DFT results

| Crystal | System | Theory | Remark | lg θ_eq for molecular adsorption at 250 °C, with no reactions considered |
|---|---|---|---|---|
| amorphous SiO2 with 4.1 OH per nm² | tricarbonyl(trimethylenemethane)ruthenium adsorbed on a full inhibitor layer of trimethoxy(phenyl)silane (bound by SiPh(OMe)3 + H* → SiC8H11O2* + CH4O; 2.1 per nm²), less one molecule per cell,, 1.45 nm² cell, gas at 10 Pa | transition-state theory on ωB97M-V//r²SCAN+rVV10 | not checked against measurements; one patch of a glass that a learned potential made; the reference layer relaxed to a lower form; the slab has a lower form; with estimated vibrations | -6.5 |
| bare Ru(0001) | trichloro(cyclopentadienyl)hafnium adsorbed on a full inhibitor layer of (dimethylamino)trimethylsilane (bound by SiMe3(NMe2) → SiC5H14N* + ½ H2; 1.9 per nm²), 1.57 nm² cell, gas at 10 Pa | transition-state theory on rev-vdW-DF2//r²SCAN+rVV10 | not checked against measurements; it binds more strongly between the inhibitors; rates may be too high at low temperature; with estimated vibrations | -10.4 |